Computed values

crystal	symmetry	system	method	remark	result
originally adsorbate-free NiSi(010) (space group setting Pnma, shortest cell edge b) after an uptake of 7.1 Cl atoms/nm²	-	reaction HCl(g) → Cl(surface) + 1/2 H2(g), 1.13 nm² cell	RPBE//r2SCAN+rVV10	not checked against measurements; a rebuilt layer, which a real surface needn't reach; the starting surface has a lower form	mean energy of reaction for building up this coverage from zero -0.70 eV
rock salt AlN with Ca on 8.33% of the cation sites and Hf on 8.33% of the cation sites	-	stress-free, one quasi-random Al40Ca4Hf4N48 cell	HSE06 on r2SCAN+rVV10 geometries	the same calculation in r2SCAN+rVV10 missed its lab check	energy difference from the wurtzite phase, E − E_wurtzite 274.0 meV per formula unit
(3-dimethylaminopropyl)dimethylindium adsorbed on bare β-Ga2O3(010)	-	coverage 0.73 per nm², intact	r2SCAN+rVV10	partly dissociated, with a bond stretched by over 18%; the surface is metastable, as it has a lower form; at best metastable, as a reacted form is lower in r2SCAN+rVV10	net Bader charge of the adsorbate 0.41 e; vacuum-level change caused by the adsorbate -1.43 eV
monoclinic ZrO2	P21/c	interstitial C, charge +3, spin 1/2, about C1 symmetry, nucleus: Zr with 7 O at 2.03 to 2.25 Å and 1 C at 2.65 Å, 2.65 Å from the atom with the most spin	PBEsol on HSE06 geometries	this charge is never the stable one; the isotropic part lacks core polarization	⁹¹Zr anisotropic hyperfine coupling constant b (A∥ = a + 2b) 0.74 MHz
bare W(110)	-	reaction Hf(NMe2)4 → C8H23HfN4* + H* (by C-H scission; Hf(NMe2)4 = tetrakis(dimethylamido)hafnium) at a full inhibitor layer of diethyl sulfide (bound by Et2S → C2H5S* + C2H5*; 2.7 per nm²), less one molecule per cell,, 1.48 nm² cell, gas at 10 Pa	transition-state theory on r2SCAN+rVV10	not checked against measurements; an unconfirmed saddle; the inhibitors move aside, over an unknown barrier; with estimated vibrations	Arrhenius activation energy of the surface reaction starting from the adsorbed state at 250 °C 0.37 eV; lg(A/s⁻¹) for the forward reaction of the adsorbed reactant, T = 250 °C 8.5; base-10 logarithm of the unimolecular rate constant from the adsorbed state in s⁻¹ at 250 °C 4.9; common logarithm of the rate coefficient for the reverse process (per second) at 250 °C 4.6; log10 of the fraction of impinging molecules that react at 250 °C -5.8
non-crystalline HfO2 with 6.7 surface OH groups per square nanometer	-	reaction [C5H7O2]* + HfCl4 → Cl* + [C5H7O2]HfCl3* at a full inhibitor layer of acetylacetone (enol) (bound by Hacac + OH* → C5H7O2* + H2O; 3.3 per nm²), 1.19 nm² cell, gas at 10 Pa	transition-state theory on ωB97M-V//r2SCAN+rVV10	not checked against measurements; from a constrained structure, not a true saddle; one patch of a glass that a learned potential made; the top may be a constrained point on the way into the layer; with estimated vibrations	Arrhenius activation energy of the surface reaction starting from the adsorbed state at 250 °C 0.09 eV; base-10 logarithm of the unimolecular rate constant from the adsorbed state in s⁻¹ at 250 °C 12.6; log10 of the gross forward rate per site in s⁻¹ at 250 °C, not corrected for the reverse reaction 3.9
monoclinic InGaZnO4 (IGZO)	P2/m, monoclinic	(Ga(Zn)–Mg(Zn)) defect complex, Ga and Zn ordered in rows, charge +1, atom: Ga with 5 O at 1.86 to 2.25 Å, part of the defect	r2SCAN ΔSCF	such values missed their lab check, which had only other elements	ΔBE(Ga 2p) vs. defect-free bulk 0.63 eV; Ga 2p BE shift due to initial-state effects, relative to the perfect lattice 0.61 eV; screening contribution to the Ga 2p binding-energy shift with respect to the pristine crystal 0.02 eV
Nb on Mo's site beside a vacancy of Te in free-standing monolayer 2H-MoTe2	-	-	HSE	not checked against measurements	Eb (neutral pair from neutral constituents, isolated defects minus complex) 0.20 eV